## β-Si3N4(0001) functionalized with Si-H (6.0 nm⁻²) and NH (6.0 nm⁻²), reaction Si-H* + aniline → Si-NHPh* + H2, in-plane cell area 1.50 nm²
r²SCAN+rVV10 results
length of the N-Si bond created by the reaction, measured in the product: 1.74 angstrom